compound	case	functional	remark	stable charge with the Fermi level at the VBM of amorphous HfO2 [e]	stable charge with the Fermi level at the CBM of amorphous HfO2 [e]
interstitial O near the interface of amorphous HfO2 on amorphous SiO2	2.2 Å into the amorphous SiO2 from interface 2, bonded to 1 O + 1 Si at charge 0, bonded to 1 Hf + 1 Si at charge -2	r2SCAN	one site in one model; shallow levels aren't counted; includes a wider rearrangement of the stack	0.00	-2